Computed values

Ti2CuSb3 (P-4m2)
functional: r²SCAN
shear modulus: 54 GPa
Young's modulus: 137 GPa

cubic Sc-Re compound ScRe (Pm-3m)
functional: r²SCAN
shear modulus: 15 GPa
Young's modulus: 44 GPa

tetragonal Ti3VC2N2 (I4/mmm)
functional: r²SCAN
shear modulus: 214 GPa
Young's modulus: 517 GPa

monoclinic cesium cobalt niobium oxide CsCo2NbO6 (C2/m)
functional: r²SCAN+rVV10
shear modulus: 28 GPa
Young's modulus: 74 GPa